A two-dimensional crystal of Re3S4Cl [P-1, triclinic] (2-layer-thick film) was studied in PBE+D3(BJ), where its IP equals 6.7 eV. A (010) slab of In3AlGaN2As3 [Cm, monoclinic] (t_film = 7.8 Å) was studied in DFT (PBE), where its E_surf equals 0.4 J m-2. A (010) slab of TiMo3CN [Imm2, orthorhombic] (t_film = 8.5 Å) was studied in DFT (PBEsol), where its calculated energy gap equals 0.0 eV. A (010) slab of YCN [C2/m, monoclinic] (t_film = 9.3 Å) was studied in HSE06 hybrid DFT, where its calculated energy gap equals 1.1 eV. Within DFT (PBEsol), a two-dimensional crystal of ZrSnS2Se2 is found to have an electronic DOS in a window of about ±0.4 eV centered on the Fermi energy of 0.184 states/eV per atom. Within r2SCAN meta-GGA, ordered Fe3Al0.5In0.5C [Fm-3m, cubic] (remark: doubtful) is found to have a bulk modulus B0 of 168 GPa. Within PET-OMat-S (machine-learned potential), MnFeTa2O8 [Cm, monoclinic] is found to have a mean atomic volume of 13 Å^3/atom. Within PBE0@PBE, a sheet of GeSiP2 [Cm] (2 layers) is found to have an IP of 5.6 eV.